DFT results

Al4C3 (space group C2/m), neutral C vacancy (6-fold site), under +1.2% of biaxial strain in the (11-20) plane, 28-atom cell, Al-rich; DFT (PBE); defect formation enthalpy ΔH_f: 2.18 eV
(11-20) ordered Cd0.5Hg0.5Se0.5Te0.5 surface (space group P3m1, #156), film thickness 8.9 Å; DFT-LDA; theoretical minimum vertical band gap: 0.940 eV
Sr2TiRuO6 (space group P4/mmm); DFT (PBE); average volume per atom: 12.3 Å^3/atom
MoPtS3Se (space group Pm, #6), atomically thin sheet, 1L nanosheet; r2SCAN+rVV10 (remark: doubtful); electron affinity (EA): 5.55 eV